Q: What does GGA-PBEsol give for Hg2Mg2S3Se (space group Pm)?
A: The shear modulus (Hill average) is 16.11 GPa, the Young's modulus (Hill average) is 44.06 GPa, the highest zone-centre vibration of the computed cell is 344.6 cm⁻¹, the energy of mixing from MgHgSe2 and MgHgS2 in the Pmn21 structure is 14.82 meV/atom, the Poisson's ratio (Hill average) is 0.367 and the longitudinal speed of sound in a polycrystal is 3.832 km/s.

Q: What does r²SCAN-L give for BiMoN3 (space group Pmc21)?
A: The volume is 14.4 Å³/atom.